## alpha-quartz SiO2 (P3221), B on Si's site next to S on O's site, charge +2, spin 1/2, about C1 symmetry, nucleus: O with 2 Si at 1.59 to 1.63 Å, 3.81 Å from the atom with the most spin
r²SCAN on HSE06 geometries results
remark: in a test radical the isotropic part was over 25% off the all-electron value
a_iso(¹⁷O): -4.22 MHz
¹⁷O anisotropic hfi parameter (A∥ − a)/2: -0.90 MHz

## MgO (Fm-3m), B on Mg's site next to a vacancy of O, charge 0, spin 1/2, about Cs symmetry, nucleus: O with 6 Mg at 2.05 to 2.12 Å, 4.18 Å from the atom with the most spin, mean of 2 alike
r²SCAN on HSE06 geometries results
remark: in a test radical the isotropic part was over 25% off the all-electron value
a_iso(¹⁷O): -24.1 MHz
¹⁷O anisotropic hfi parameter (A∥ − a)/2: -2.38 MHz

## ordered Hf0.5Zr0.5O2 (Pc), Ta_Hf–La_Zr pair, polar orthorhombic phase, Hf and Zr in alternate (001) planes, charge -1, spin 1/2, about C1 symmetry, nucleus: O with 1 Ta at 2.07 Å, 2 Zr at 2.13 to 2.25 Å and 1 Hf at 2.29 Å, 2.07 Å from the atom with the most spin
DFT-HSE06 results
a_iso(¹⁷O): 1.99 MHz
¹⁷O anisotropic hfi parameter (A∥ − a)/2: -3.17 MHz
¹⁷O nuclear quadrupole coupling e²Qq/h: -1.67 MHz
nuclear quadrupole coupling asymmetry η: 0.44
integrated spin magnetization in the atom's Voronoi volume: 0.029 electrons
p-projected spin magnetization within the atom's PAW sphere: 0.003 electrons

## corundum (Al2O3), Cu_i–Ga_Al pair, charge +2, spin 1/2, about C1 symmetry, nucleus: O with 4 Al at 1.89 to 2.07 Å and 1 Cu at 2.04 Å, 2.04 Å from the atom with the most spin
DFT-HSE06 results
a_iso(¹⁷O): -4.16 MHz
¹⁷O anisotropic hfi parameter (A∥ − a)/2: -3.81 MHz
¹⁷O nuclear quadrupole coupling e²Qq/h: 2.20 MHz
nuclear quadrupole coupling asymmetry η: 0.42
integrated spin magnetization in the atom's Voronoi volume: 0.013 electrons
local s-channel spin population (PAW-sphere projection): 0.001 electrons